Computed values

According to DFT-PBEsol, Ga2Al4AsSb5 [P3m1, trigonal] has a compression modulus of 55 GPa.